Simulation summary

With r2SCAN + spin-orbit coupling, we obtain for holes in Y3ScS6 in P21/m an absolute Seebeck coefficient S(T = 300 K) at doping level N = 1e+21 cm⁻³ of 8 μV/K. With HSE06 + spin-orbit coupling, we obtain for holes in the valence band of orthorhombic Sc$_2$GeS$_4$ in Pnma, No. 62 an absolute Seebeck coefficient S(T = 300 K) at doping level N = 1e+21 cm⁻³ of 26 μV/K. Calculations on electrons as charge carriers in strontium hexagallate magnetoplumbite with r2SCAN + spin-orbit coupling yield an absolute Seebeck coefficient S(T = 300 K) at doping level N = 1e+18 cm⁻³ of -330 μV/K, an absolute Seebeck coefficient S(T = 300 K) at doping level N = 1e+19 cm⁻³ of -150 μV/K and an absolute Seebeck coefficient S(T = 300 K) at doping level N = 1e+20 cm⁻³ of -41 μV/K. Calculations on holes in the valence band of cubic TiCoBi in F$\bar{4}$3m, No. 216 with HSE06 + spin-orbit coupling yield an absolute Seebeck coefficient S(T = 300 K) at doping level N = 1e+18 cm⁻³ of 591 μV/K, an absolute Seebeck coefficient S(T = 300 K) at doping level N = 1e+19 cm⁻³ of 394 μV/K, an absolute Seebeck coefficient S(T = 300 K) at doping level N = 1e+20 cm⁻³ of 206 μV/K and an absolute Seebeck coefficient S(T = 300 K) at doping level N = 1e+21 cm⁻³ of 68 μV/K. With r2SCAN + spin-orbit coupling, we obtain for electrons as charge carriers in monoclinic RbLu(SO$_4$)$_2$ in P2/c, No. 13 an absolute Seebeck coefficient S(T = 300 K) at doping level N = 1e+21 cm⁻³ of -31 μV/K. Calculations on holes in BaSrSn in Pnma with r2SCAN + spin-orbit coupling (remark: The undoped crystal's own electrons and holes change the coefficient by 10 μV/K or more up to 10¹⁹ per cm³ at 600 K and up to 10²⁰ at 900 K, and the second set's often at heavier doping and lower temperature too. Those values, of which some even have their sign reversed, hang on the gap, and on giving electrons and holes the same relaxation time. r2SCAN usually makes a gap too narrow. HSE06 gives these bands a gap of 0.33 eV) yield an absolute Seebeck coefficient S(T = 300 K) at doping level N = 1e+21 cm⁻³ of 18 μV/K. Calculations on holes in the valence band of monoclinic BaSn$_2$S$_3$ in P2$_1$/m, No. 11 with r2SCAN + spin-orbit coupling yield an absolute Seebeck coefficient S(T = 300 K) at doping level N = 1e+21 cm⁻³ of 12 μV/K. With HSE06 + spin-orbit coupling, we obtain for holes in the valence band of trigonal zinc sulphide in P3m1, No. 156 an absolute Seebeck coefficient S(T = 300 K) at doping level N = 1e+18 cm⁻³ of 541 μV/K, an absolute Seebeck coefficient S(T = 300 K) at doping level N = 1e+19 cm⁻³ of 346 μV/K, an absolute Seebeck coefficient S(T = 300 K) at doping level N = 1e+20 cm⁻³ of 171 μV/K and an absolute Seebeck coefficient S(T = 300 K) at doping level N = 1e+21 cm⁻³ of 63 μV/K. With r2SCAN + spin-orbit coupling, we obtain for holes in BeS in P63mc an absolute Seebeck coefficient S(T = 300 K) at doping level N = 1e+18 cm⁻³ of 533 μV/K, an absolute Seebeck coefficient S(T = 300 K) at doping level N = 1e+19 cm⁻³ of 338 μV/K, an absolute Seebeck coefficient S(T = 300 K) at doping level N = 1e+20 cm⁻³ of 171 μV/K and an absolute Seebeck coefficient S(T = 300 K) at doping level N = 1e+21 cm⁻³ of 72 μV/K. With HSE06 + spin-orbit coupling, we obtain for holes in the valence band of α-bismuth(III) selenide an absolute Seebeck coefficient S(T = 300 K) at doping level N = 1e+21 cm⁻³ of 39 μV/K. Calculations on electrons as charge carriers in 19H-silicon carbide with HSE06 + spin-orbit coupling yield an absolute Seebeck coefficient S(T = 300 K) at doping level N = 1e+18 cm⁻³ of -462 μV/K, an absolute Seebeck coefficient S(T = 300 K) at doping level N = 1e+19 cm⁻³ of -266 μV/K, an absolute Seebeck coefficient S(T = 300 K) at doping level N = 1e+20 cm⁻³ of -104 μV/K and an absolute Seebeck coefficient S(T = 300 K) at doping level N = 1e+21 cm⁻³ of -23 μV/K. With HSE06 + spin-orbit coupling, we obtain for electrons as charge carriers in tetragonal Ti$_2$Pt$_2$InSb in I$\bar{4}$2d, No. 122 an absolute Seebeck coefficient S(T = 300 K) at doping level N = 1e+18 cm⁻³ of -641 μV/K, an absolute Seebeck coefficient S(T = 300 K) at doping level N = 1e+19 cm⁻³ of -443 μV/K, an absolute Seebeck coefficient S(T = 300 K) at doping level N = 1e+20 cm⁻³ of -247 μV/K and an absolute Seebeck coefficient S(T = 300 K) at doping level N = 1e+21 cm⁻³ of -78 μV/K. Calculations on holes in LiB6C in Amm2 with HSE06 + spin-orbit coupling yield an absolute Seebeck coefficient S(T = 300 K) at doping level N = 1e+18 cm⁻³ of 396 μV/K, an absolute Seebeck coefficient S(T = 300 K) at doping level N = 1e+19 cm⁻³ of 207 μV/K, an absolute Seebeck coefficient S(T = 300 K) at doping level N = 1e+20 cm⁻³ of 70 μV/K and an absolute Seebeck coefficient S(T = 300 K) at doping level N = 1e+21 cm⁻³ of 66 μV/K. Calculations on holes in the valence band of hexagonal Ge$_3$Sb$_2$O$_9$ in P6$_3$/m, No. 176 with HSE06 + spin-orbit coupling yield an absolute Seebeck coefficient S(T = 300 K) at doping level N = 1e+21 cm⁻³ of 49 μV/K. Calculations on holes in MgP4O11 in P21/c with r2SCAN + spin-orbit coupling (remark: The holes are so heavy that they may hop rather than move in bands, which the calculation assumes) yield an absolute Seebeck coefficient S(T = 300 K) at doping level N = 1e+18 cm⁻³ of 745 μV/K, an absolute Seebeck coefficient S(T = 300 K) at doping level N = 1e+19 cm⁻³ of 546 μV/K, an absolute Seebeck coefficient S(T = 300 K) at doping level N = 1e+20 cm⁻³ of 348 μV/K and an absolute Seebeck coefficient S(T = 300 K) at doping level N = 1e+21 cm⁻³ of 146 μV/K. With HSE06 + spin-orbit coupling, we obtain for electrons as charge carriers in cubic zinc orthotitanate in Fd$\bar{3}$m, No. 227 an absolute Seebeck coefficient S(T = 300 K) at doping level N = 1e+18 cm⁻³ of -785 μV/K, an absolute Seebeck coefficient S(T = 300 K) at doping level N = 1e+19 cm⁻³ of -587 μV/K, an absolute Seebeck coefficient S(T = 300 K) at doping level N = 1e+20 cm⁻³ of -389 μV/K and an absolute Seebeck coefficient S(T = 300 K) at doping level N = 1e+21 cm⁻³ of -196 μV/K. With HSE06 + spin-orbit coupling, we obtain for holes in Pb5I2F8 in R3m an absolute Seebeck coefficient S(T = 300 K) at doping level N = 1e+18 cm⁻³ of 481 μV/K, an absolute Seebeck coefficient S(T = 300 K) at doping level N = 1e+19 cm⁻³ of 283 μV/K, an absolute Seebeck coefficient S(T = 300 K) at doping level N = 1e+20 cm⁻³ of 95 μV/K and an absolute Seebeck coefficient S(T = 300 K) at doping level N = 1e+21 cm⁻³ of 48 μV/K. With r2SCAN + spin-orbit coupling, we obtain for holes in LaSc3S6 in P21/m (remark: The undoped crystal's own electrons and holes change the coefficient by 10 μV/K or more up to 10¹⁸ per cm³ at 900 K, and the second set's often at heavier doping and lower temperature too. Those values hang on the gap, and on giving electrons and holes the same relaxation time. r2SCAN usually makes a gap too narrow. HSE06 gives these bands a gap of 1.45 eV) an absolute Seebeck coefficient S(T = 300 K) at doping level N = 1e+21 cm⁻³ of 4 μV/K. Calculations on holes in the valence band of β-potassium ditelluride with HSE06 + spin-orbit coupling yield an absolute Seebeck coefficient S(T = 300 K) at doping level N = 1e+21 cm⁻³ of 32 μV/K. Calculations on electrons as charge carriers in rhombohedral MgHfF$_6$ in R$\bar{3}$, No. 148 with HSE06 + spin-orbit coupling yield an absolute Seebeck coefficient S(T = 300 K) at doping level N = 1e+20 cm⁻³ of -86 μV/K and an absolute Seebeck coefficient S(T = 300 K) at doping level N = 1e+21 cm⁻³ of -60 μV/K. With HSE06 + spin-orbit coupling, we obtain for holes in the valence band of hexagonal LaHBr$_2$ in P6$_3$/mmc, No. 194 an absolute Seebeck coefficient S(T = 300 K) at doping level N = 1e+18 cm⁻³ of 613 μV/K, an absolute Seebeck coefficient S(T = 300 K) at doping level N = 1e+19 cm⁻³ of 415 μV/K, an absolute Seebeck coefficient S(T = 300 K) at doping level N = 1e+20 cm⁻³ of 220 μV/K and an absolute Seebeck coefficient S(T = 300 K) at doping level N = 1e+21 cm⁻³ of 86 μV/K. Calculations on holes in the valence band of rhombohedral antimony(III) telluride in R$\bar{3}$m, No. 166 with HSE06 + spin-orbit coupling yield an absolute Seebeck coefficient S(T = 300 K) at doping level N = 1e+19 cm⁻³ of 175 μV/K. With HSE06 + spin-orbit coupling, we obtain for holes in Ba2ZnS3 in Pnma an absolute Seebeck coefficient S(T = 300 K) at doping level N = 1e+21 cm⁻³ of 46 μV/K. With HSE06 + spin-orbit coupling, we obtain for electrons as charge carriers in monoclinic Cu$_2$HfTe$_3$ in C2/m, No. 12 an absolute Seebeck coefficient S(T = 300 K) at doping level N = 1e+21 cm⁻³ of -18 μV/K.